First-principles data

[DFT (r2SCAN)] CoNiAl2 [P21], (100) surface, 4.6 Å film: E_vac − E_F = 4.70 eV
[DFT (PBEsol)] Mo2Re [Fmmm], (100) surface, 7.8 Å film: E_vac − E_F = 4.15 eV
[DFT (PBEsol)] Bi2Te3, Zn incorporated on the Bi sublattice in a sheet, dopant: Zn, 7.14%: E_vac − E_F = 5.37 eV
[DFT (PBE)] PtCu2Al2, (001) film, about 13 Å thick ({110} on the underlying tetragonal axes), with Co for the outermost Cu: E_vac − E_F = 4.17 eV